Formula; System; Method; Remark; Hf 4f7/2 XPS chemical shift vs. Hf bonded to 4 N in TEMAHf vapor [eV]
HfO2 (amorphous, 6.7 surface OH per nm²); "Hf atom (in C12H33HfN4; bonded to 4 N, and to 2 O of the surface) of reacted Hf(NEtMe)4 (turned into C12H33HfN4 (with H from the slab, on O)), adsorbed at a surface density of 0.42 × 10¹⁴ per cm²"; HSE06 ΔSCF on r2SCAN+rVV10 geometries; "not checked against measurements; one small patch, and a learned potential made the glass; other products may be lower; less sure for a transition metal in a compound"; -0.41